Computed values

[HSE06] CsNaZn₂P₂ in P4mm: minimum optical phonon frequency ω_min at the Γ point (imaginary modes negative) = 61.83 cm⁻¹
[r²SCAN+D3(BJ)-ATM] CdCN₂ in R3̄m, (0001) plane strained biaxially by -1%: minimum optical phonon frequency ω_min at the Γ point (imaginary modes negative) = 204.1 cm⁻¹, relative permittivity εr (electronic contribution, averaged over directions) = 4.166, direction-averaged n(0) = 2.041, birefringence (ne − no) = 0.659
[r2SCAN] Cs₂Ag₃H₅ in C2/m, cell parameters taken from Cs₂Na₃H₅: minimum optical phonon frequency ω_min at the Γ point (imaginary modes negative) = -652.1 cm⁻¹, relative permittivity εr (electronic contribution, averaged over directions) = 5.067, direction-averaged n(0) = 2.251
[r2SCAN] ScTiZr₆Cu₄ in I4mm: minimum optical phonon frequency ω_min at the Γ point (imaginary modes negative) = 70.40 cm⁻¹
[BLYP] VSe in P63/mmc (remark: not the ground state): minimum optical phonon frequency ω_min at the Γ point (imaginary modes negative) = 121.9 cm⁻¹
[r2SCAN] Ag₃TiF₇ in R3m: minimum optical phonon frequency ω_min at the Γ point (imaginary modes negative) = 66.70 cm⁻¹, relative permittivity εr (electronic contribution, averaged over directions) = 3.448, direction-averaged n(0) = 1.857, birefringence (ne − no) = -0.043
[r2SCAN] Sn2GeSi2 in R-3m, +0.8% biaxial strain in the (0001) plane: minimum optical phonon frequency ω_min at the Γ point (imaginary modes negative) = 33.43 cm⁻¹
[r2SCAN] RhPt₃Zn₄ in P4/mmm, [100], [001] shear strain component = +3%: minimum optical phonon frequency ω_min at the Γ point (imaginary modes negative) = 70.63 cm⁻¹
[r2SCAN] RuPtO₄ in Cmmm, (001) plane strained biaxially by -2.4%: minimum optical phonon frequency ω_min at the Γ point (imaginary modes negative) = 57.37 cm⁻¹
[r2SCAN] Sr4SeTe3 in Cmmm, on the lattice of Ba4SeTe3: minimum optical phonon frequency ω_min at the Γ point (imaginary modes negative) = 48.22 cm⁻¹
[PET-OMat-S (machine-learned potential)] La3Y3InGa2Ge3 in C2, -1.5% biaxial strain in the (001) plane: minimum optical phonon frequency ω_min at the Γ point (imaginary modes negative) = 66.18 cm⁻¹
[r2SCAN] Cu₄ZrTe₄ in I4̄2m: minimum optical phonon frequency ω_min at the Γ point (imaginary modes negative) = 62.96 cm⁻¹